* Sc4MgNi2Pd2 (I4/mmm): DFT (r2SCAN) heat of formation -0.57 eV/atom
* Be4WO7 (F-43m): DFT (r2SCAN) heat of formation -2.72 eV/atom